## Ti2Cu2P3 (P63/mmc)
DFT (r2SCAN) results
magnetic moment: 0.0 μ_B/atom

## calcium superoxide (I4/mmm)
DFT (r2SCAN) results
cell volume per atom: 13 Å³ per atom

## LaCoGe3(112) surface (I4mm), NSP calculation
DFT (r2SCAN) results
surface energy σ: 1.1 J/m2

## Ag7MnTiV7O8F32 (P1)
hybrid DFT (HSE06) results
calculated E_gap: 2.5 eV

## Na3Y4AgSe6S2 (P2/m)
DFT (r2SCAN) results
D_calc: 4.44 g/cm3
signed distance to the hull of all other phases (positive above): 12 meV atom⁻¹
cohesive energy: 4.61 eV/atom

## LaTh2NbO8 (I-42m), face: (0 0 1)
DFT (r2SCAN) results
E_surf of the energetically most favourable (001) termination: 0.80 J/m2

## Ga2SeO6 (P42/mnm)
hybrid DFT (HSE06) results
calculated E_gap: 2.4 eV

## RhAuZn2 (Fm-3m)
DFT (r2SCAN) results
calculated E_gap: 0.0 eV